Crystal & System & Functional & Remark & Core-level Mo 3d5/2 binding energy (from the Fermi level, calibrated to one measured line) [eV] & Core-level Mo 3d5/2 binding-energy shift (relative to the substrate's own line) [eV] \\
\hline
uncovered (110) face of molybdenum & surface Mo atom (bonded to 10 Mo, and to C of the adsorbate; level with the adsorbate-free surface's top heavy atom; one of 2 alike) beside intact adsorbed benzotriazole, surface coverage 0.89 nm⁻² & RPBE ΔSCF on r2SCAN+rVV10 geometries & its lab check passed, but had no case like this & 227.62 & -0.27 \\